First-principles data

r2SCAN shifted to the HSE06 gap predicts that NaBeBO3 (P-1) has a refractive index at 589 nm (at 25° from c) of 1.52, a refractive index at 589 nm (at 30° from a) of 1.58 and a refractive index at 589 nm (at 38° from b) of 1.58.
r2SCAN+U+rVV10 gives TlAg2MoBr8 (P-1) a Neel temperature of 10 K, a mean field temperature of 15 K, a Curie Weiss temperature of -7.8 K, a magnon bandwidth of 3.1 meV, a fastest magnon speed of 1.6 km/s and a slowest magnon speed of 0.95 km/s.
r2SCAN+U gives YFeF$_{5}$ (C2/c) a net magnetic moment of 0.00 μB/atom.
r2SCAN+U gives Lu$_{2}$Fe$_{2}$O$_{7}$ (Fd$\bar{3}$m) a formation energy of -2.55 eV/atom.
r2SCAN+rVV10 predicts that CsK$_{2}$AgCl$_{4}$ (Cmcm) has a hole mass (along a) of 2.1 m_e and a hole mass (along c) of 3.7 m_e.
r²SCAN gives ScZrRh (Cmcm) a mean Bader basin volume (Sc) of 11.3 Å³, a mean Bader basin volume (Zr) of 19.5 Å³ and a mean Bader basin volume (Rh) of 26.2 Å³.
r²SCAN gives La$_{2}$Pd$_{3}$AuP$_{4}$ (P$\bar{4}$m2) a states at the Fermi level of 0.28 per eV per atom.
r²SCAN gives ordered Sr$_{0.5}$Ca$_{0.5}$Y (P4mm) a permittivity at 633 nm (ε1) of -8.1 and a permittivity at 633 nm (ε2) of 12.
r2SCAN+rVV10 predicts that TiGeTe3 (Pnma) has a theoretical band gap of 0.00 eV.
r²SCAN gives Ti$_{2}$VMo (F$\bar{4}$3m) an interband ε2 (0.5 eV) of 38, an interband ε2 (0.75 eV) of 21, an interband ε2 (1 eV) of 32, an interband ε2 (1.25 eV) of 32, an interband ε2 (1.5 eV) of 32 and an interband ε2 (2 eV) of 21.
r²SCAN predicts that SrCu$_{2}$AlSe$_{4}$ (I$\bar{4}$2m) has a nearest neighbours (Al–Se) of 2.39 Å, a nearest neighbours (Cu–Se) of 2.49 Å and a nearest neighbours (Sr–Se) of 3.13 Å.
r²SCAN gives La$_{2}$YGa (Cmcm) a mean Bader basin volume (La) of 32.1 Å³, a mean Bader basin volume (Y) of 29.6 Å³ and a mean Bader basin volume (Ga) of 34.9 Å³.